DFT results

With RPBE, we obtain for ilmenite CdTiO3 (R-3) (remark: doubtful) an average electron effective mass of 2.20 mₑ.
Calculations on bütschliite K2CaC2O6 (biaxially strained by -3% in the (0001) plane) with mBJ yield an average electron effective mass of 1.29 mₑ.